First-principles data

Task: estimate the CHGNet 0.3.0 (machine-learned potential) result for tetragonal As₂CaCu₆ (P4/mmm, tetragonal) (sheared by +2.25% between the [110] and [001] axes) (remark: doubtful: it relaxed to a cell whose proportions differ from the given one's by over 8%).
Answer: E_strain 0.784 meV atom⁻¹ and shear stress σs 0.688 GPa

Q: What does SevenNet-0 (machine-learned potential) give for B20-type manganese monogermanide ((111) in-plane biaxial strain of -1%)?
A: The E_strain is 1.468 meV atom⁻¹ and the mean in-plane stress σ∥ (positive = tensile) is -1.762 GPa.

Task: estimate the CHGNet 0.3.0+D3(BJ) (machine-learned potential) result for rhombohedral ordered Mg₀.₅Zn₀.₅S₀.₅Se₀.₅ (R3m, rhombohedral) (ε_biax = +2% in the (101̄0) plane, all other strains zero).
Answer: E_strain 5.913 meV atom⁻¹ and mean in-plane stress σ∥ (positive = tensile) 2.076 GPa

Q: What does SevenNet-0 (machine-learned potential) give for ramsdellite titanium dioxide (Pnma, orthorhombic) (ε_biax = +2% in the (100) plane, all other strains zero)?
A: The E_strain is 6.547 meV atom⁻¹ and the mean in-plane stress σ∥ (positive = tensile) is 4.301 GPa.

Q: What does PET-MAD-S 1.6 (machine-learned potential) give for monoclinic Mg₂O₇Ta₂ (C2/m, monoclinic) (uniaxially strained by -0.5% along [100])?
A: The E_strain is 0.166 meV atom⁻¹ and the uniaxial stress (+ tensile, − compressive) is -0.788 GPa.

Task: estimate the r2SCAN result for triclinic magnesium pyrovanadate (uniaxially strained by +0.5% along [010]).
Answer: E_strain 0.126 meV atom⁻¹ and uniaxial stress (+ tensile, − compressive) 0.512 GPa

Q: What does PET-OMAD-S (machine-learned potential) give for Y2Mn2Ga2B (C2/m) (-1% biaxial strain in the (100) plane)?
A: The E_strain is 2.106 meV atom⁻¹ and the mean in-plane stress σ∥ (positive = tensile) is -1.986 GPa.

Q: What does PBEsol give for Sn4GeTe5 (I4/mmm) (-1.5% uniaxial strain along [001])?
A: The E_strain is 3.190 meV atom⁻¹ and the uniaxial stress (+ tensile, − compressive) is -2.267 GPa.

Task: estimate the PET-OMat-S (machine-learned potential) result for rhombohedral GdP₂Y (R3̄m, rhombohedral) ((0001) in-plane biaxial strain of +1.2%).
Answer: E_strain 2.912 meV atom⁻¹ and mean in-plane stress σ∥ (positive = tensile) 1.663 GPa

Task: estimate the r2SCAN+D3(BJ) result for hexagonal GaSSeTl (P6₃mc, hexagonal) (uniaxially strained by +1.2% along [112̄0]).
Answer: E_strain 0.685 meV atom⁻¹ and uniaxial stress (+ tensile, − compressive) 0.807 GPa

Q: What does PET-OMat-S (machine-learned potential) give for orthorhombic Nb₁₅V (Cmmm, orthorhombic) (sheared by +2.25% between the [001] and [100] axes)?
A: The E_strain is 0.035 meV atom⁻¹ and the shear stress σs is 0.037 GPa.

Q: What does PET-MAD-S 1.6 (machine-learned potential) give for α-quartz germanium dioxide ([0001] axis strained by -3%, remaining dimensions unchanged)?
A: The E_strain is 4.417 meV atom⁻¹ and the uniaxial stress (+ tensile, − compressive) is -3.591 GPa.

Q: What does r2SCAN give for A15 tungsten (uniaxially strained by -1% along [111])?
A: The E_strain is 1.528 meV atom⁻¹ and the uniaxial stress (+ tensile, − compressive) is -2.960 GPa.

Task: estimate the PET-MAD-S 1.6 (machine-learned potential) result for monoclinic Ba₂BiO₆Ta (uniaxially strained by +1% along [100]).
Answer: E_strain 0.782 meV atom⁻¹ and uniaxial stress (+ tensile, − compressive) 1.589 GPa

Task: estimate the rigid-ion Morse (force field) result for cubic calcium metasilicate perovskite (Pm3̄m, cubic) (uniaxially strained by -4.5% along [001]).
Answer: E_strain 9.881 meV atom⁻¹ and uniaxial stress (+ tensile, − compressive) -7.494 GPa

Q: What does r2SCAN give for tetragonal Bi₄Pt₄Ti₃ (I4̄2m, tetragonal) (ε_biax = +2% in the (100) plane, all other strains zero)?
A: The E_strain is 13.06 meV atom⁻¹ and the mean in-plane stress σ∥ (positive = tensile) is 4.503 GPa.